Simulation summary

When a copper atom occupying an indium lattice site (CuIn) in bixbyite indium sesquioxide (charge +1, spin 3/2, on the In site with 6 O at a mean 2.18 Å, about C1 symmetry, nucleus: In with 5 O at 2.09 to 2.18 Å, 3.49 Å from the atom with the most spin) is calculated with r²SCAN on HSE06 geometries (remark: the ground state is unsure), the CQ(¹¹⁵In) is -136 MHz and the ∫(ρ↑ − ρ↓) dV over the atom's Voronoi cell is -0.006 electrons.

We ran PBEsol on HSE06 geometries on a vacant indium site (VIn) in InGaZnO4 (IGZO) (P2/m) (Ga and Zn ordered in rows, charge -2, spin 1/2, on the In site with 6 O at a mean 2.19 Å, about Cs symmetry, nucleus: In with 6 O at 2.09 to 2.26 Å, 2.23 Å from the atom with the most spin, mean of 2 alike) and found that its CQ(¹¹⁵In) is 136 MHz and its ∫(ρ↑ − ρ↓) dV over the atom's Voronoi cell is -0.004 electrons.